Simulation summary

[r2SCAN with HSE06 band edges] triclinic Li₈Ta₂O₉ (P1̄), antisite tantalum on the lithium sublattice (Ta_Li), 2i site at (0.29, 0.63, 0.05) (remark: further charges may be stable): free-to-bound emission linewidth at 300 K (hole capture in charge state +2) = 0.72 eV